Computed values

When PbIn2C (P63/mmc, No. 194) is calculated with HSE, the lowest q = 0 optical phonon frequency ν_opt (minus sign if imaginary) is 17.06 1/cm.
When Cd3Au2Sc2 (C2/m, No. 12) is calculated with PET-MAD-S 1.6 (machine-learned potential), the lowest q = 0 optical phonon frequency ν_opt (minus sign if imaginary) is 53.15 1/cm.
We ran PET-OMat-S (machine-learned potential) on AgCo4Ni3 (Cm, No. 8) and found that its lowest q = 0 optical phonon frequency ν_opt (minus sign if imaginary) is 90.69 1/cm.
We ran r2SCAN+D3(BJ) on C4H11NO2Te (Pmn21, No. 31) (under an applied pressure of 3 GPa) and found that its lowest q = 0 optical phonon frequency ν_opt (minus sign if imaginary) is 63.27 1/cm.
We ran GGA-PBEsol on HfV2N (P4/nmm) and found that its lowest q = 0 optical phonon frequency ν_opt (minus sign if imaginary) is 88.79 1/cm.
We ran HSE on AlCoRuNb (Pmmm, No. 47) and found that its lowest q = 0 optical phonon frequency ν_opt (minus sign if imaginary) is 160.4 1/cm.
When IrRuMoO6 (P3m1, No. 156) is calculated with PET-OMat-S (machine-learned potential), the lowest q = 0 optical phonon frequency ν_opt (minus sign if imaginary) is 144.6 1/cm.
We ran PET-MAD-S 1.6 (machine-learned potential) on AgLaCaSSe2 (Cmcm, No. 63) and found that its lowest q = 0 optical phonon frequency ν_opt (minus sign if imaginary) is 49.90 1/cm.